Simulation summary

When As1 Ta1 (No. 109) is calculated with r²SCAN, the calculated band gap is 0.00 eV.

When Hg1 Pd1 S2 (No. 14) is calculated with r2SCAN+rVV10 (remark: without LO-TO splitting), the highest zone-center phonon frequency is 363 cm-1.

When CaZrPt (F-43m) is calculated with r²SCAN, the width of the clear window above the lowest plasmon is 0.00 eV, the width of the hyperbolic range of photon energy is 0.00 eV, the chroma C* is 24, the lightness L* is 79, the redness a* is -3 and the yellowness b* is 24.

When As1 Cu1 P1 Sc1 (No. 129) is calculated with r2SCAN+rVV10, for the best-conducting or the mean polarisation (remark: above a zero of ε1 at 2.32 eV that is too damped to count), the energy of the lowest plasmon for the best-conducting or the mean polarisation is 18.33 eV.